First-principles data

Ni3Fe, (111)-cut slab, slab thickness of about 8 Å | PBEsol (remark: doubtful) | spin polarisation in the vicinity of the Fermi level -64.18 %
trigonal Al7InN8 in P3m1, #156 | r²SCAN+D3(BJ) (remark: doubtful: it includes the strain energy of another functional's geometry) | energy of mixing ΔE_mix (reference states: InN and AlN, both in space group P63mc) 38.87 meV/atom